First-principles data

r²SCAN gives ZrMn4Al [F-43m, no. 216] a cell volume per atom of 14.8 Å3/atom.
r2SCAN shifted to the HSE06 gap predicts that GaSbO4 (gallium antimonate) [I41md, no. 109] has a lowest photon energy with direct absorption coefficient α_dir ≥ 1 μm⁻¹ of 3.50 eV, a calculated E_onset − Eg of 0.66 eV, a lowest photon energy with direct absorption coefficient α_dir ≥ 10 μm⁻¹ of 5.21 eV, a linear absorption coefficient (direct transitions, 589 nm) of 0.00 per μm and a photovoltaic efficiency limit of a 0.5 μm film from direct optical transitions of 1.1 %.
r²SCAN gives GePN3 [P21, no. 4] a Ge 4s PDOS per atom integrated over occupied states of 0.8, a germanium 4s band centre (filled states only, valence band top at zero) of -10.26 eV, a Ge 4p PDOS per atom integrated over occupied states of 1.3, a germanium 4p band centre (filled states only, valence band top at zero) of -5.28 eV, a P 3p PDOS per atom integrated over occupied states of 1.4 and a phosphorus 3p band centre (filled states only, valence band top at zero) of -6.48 eV.
r²SCAN gives ScPt6Sb [P4/mmm, no. 123] an absorption cross section per unit volume of a small sphere in water from 400 to 700 nm of 8.9 μm²/μm³ and an absorption cross section per unit volume of a small sphere in water from 700 to 1350 nm of 3.0 μm²/μm³.
r²SCAN gives ordered Ta0.3Nb0.7 [C2/m, no. 12] a C44 of 46.3 GPa, a C55 of 52.9 GPa, a C66 of 42.9 GPa, a C15 of 7.3 GPa, a C25 of -11.9 GPa and a C35 of 4.0 GPa.
r²SCAN gives ordered Ta0.5Nb2.5W2 [P4/mmm, no. 123] a reflectance at 450 nm of 53 %, a reflectance at 550 nm of 55 %, a reflectance at 633 nm of 58 % and a reflectance at 650 nm of 58 %.
r²SCAN gives Sr3Au2 [R-3, no. 148] a maximum ρλ over the transport axes of 42.8 ×10⁻¹⁶ Ω m².
r²SCAN predicts that La2Zn3In3 [Pmmm, no. 47] has a cell volume per atom of 24.6 Å3/atom.
r2SCAN shifted to the HSE06 gap predicts that Ac2CdOsO8 [P-1, no. 2] has a calculated E_onset − Eg of 0.08 eV, a lowest photon energy with direct absorption coefficient α_dir ≥ 10 μm⁻¹ of 2.16 eV, a linear absorption coefficient (direct transitions, 589 nm) of 6.3 per μm and a photovoltaic efficiency limit of a 0.5 μm film from direct optical transitions of 24.1 %.
r²SCAN predicts that MgMn2C [P63/mmc, no. 194] has an absorption cross section per unit volume of a small sphere in water from 400 to 700 nm of 17 μm²/μm³ and an absorption cross section per unit volume of a small sphere in water from 700 to 1350 nm of 6.1 μm²/μm³.
r2SCAN+rVV10 predicts that SnSb7 [Pm] has a bulk elastic modulus of 38 GPa.
r²SCAN predicts that CaAuIn [P63/mmc, no. 194] has an imaginary part of the interband dielectric function at 3 eV of 7.8 and an imaginary part of the interband dielectric function at 5 eV of 6.7.